Calculated properties

With HSE06+D3, we obtain for a two-dimensional crystal of orthorhombic Sn2SSe3 [#31] (2 ML) a mean distance to the nearest neighbour of 2.635 Å, a height between the outermost atoms of 9.548 Å and a mean spacing of the layers of 6.384 Å.

With PBEsol, we obtain for the rhombohedral InGaNAs (11-20) surface [#160] (t_film = 9.3 Å) an ionization energy of 4.64 eV.

Calculations on the (11-20) surface of LaAu2In [P63/mmc] (12.0 Å film) with HSE06 yield a work function of 3.70 eV.

With PBEsol, we obtain for SnSi3C2Ge2 [P3m1] a bulk modulus of 105 GPa.

Calculations on a substitutional Ag impurity at the Zn site in cubic Y2ZnAl [#225] (1 out of 8) with HSE12 yield a density of states within about 0.4 eV of the Fermi level of 0.437 states/eV per atom.

Calculations on the tetragonal TiHg (110) surface [#123] (t_film = 12.7 Å) with PBEsol (remark: doubtful) yield a density of states within about 0.2 eV of the Fermi level of 0.922 states/eV per atom, a spin polarisation near the Fermi level of -6.88 % and a largest spin moment on one atom of 1.047 μB.

Calculations on the orthorhombic CuBiS2 (100) surface [#43] (t_film = 3.8 Å) with PBEsol yield an ionization energy of 4.41 eV.

Calculations on monoclinic Ba2MgB2S6 [#12] with LDA yield a calculated smallest direct gap of 1.717 eV.

Calculations on a thin film exposing the (010) face of SrWO4 (strontium tungsten oxide) (thickness t ≈ 12 Å (ordered-cell indices), Se substitution at the outermost O sites) with TASK yield an electron affinity of 4.25 eV.

With HSE06, we obtain for Ga substituting for Sn in Sn2TiO4 [P42/mbc] (1 in 8) a lattice constant a of 8.484 Å, a lattice constant c of 5.915 Å, a mean distance from the doped site to its 3 nearest neighbours of 1.908 Å and a change in volume per atom of -1.322 %.

Calculations on the orthorhombic Sr2ZnPAs (110) surface [#36] (t_film = 16.3 Å) with optB88-vdW yield an ionization energy of 2.98 eV.

Calculations on a substitutional Sc impurity at the Cu site in stannite-type copper zinc tin selenide (1 out of 10) with r²SCAN+D3(BJ)-ATM yield a substitution energy of -1.65 eV.

Calculations on As substituting for Si in V3C2Si [P63/mmc] (1 in 8) with PBEsol yield a density of states within about 0.4 eV of the Fermi level of 0.696 states/eV per atom.

With PBEsol0, we obtain for rhombohedral YCuSTe [#166] a calculated widest gap near the Fermi level of 2.669 eV and a calculated gap between filled and empty levels of 2.669 eV.

Experiment gives undoped PbS (NaCl type, Fm-3m) a band gap of 0.42 eV. With PBEsol, we obtain for a substitutional Y impurity at the Pb site in galena (lead sulphide) (1 out of 16) a calculated widest gap near the Fermi level of 0.356 eV and a calculated gap between filled and empty levels of 0.000 eV.

Calculations on a thin film exposing the (001) face of SrCo4Ge6 (≈8-Å-thick layer, indices in the ordered crystal's lattice basis) with vdW-DF-C09 (remark: doubtful: the gap is so narrow that the bands may be crossed or inverted) yield a calculated band gap of 0.05 eV.